Simulation summary

When ZnEt2 adsorbed on hydroxylated tetragonal SrTiO3(001), SrO-ended, with 3.3 OH that bridge two Sr and 3.3 lattice OH per nm² (coverage 0.83 per nm², intact) is calculated with rev-vdW-DF2//r2SCAN+rVV10 (remark: not checked against measurements; the real surface's reconstruction is left out; the surface is metastable, as it has a lower form; a bond of the surface opens), the adsorption energy (negative if bound) is -1.26 eV.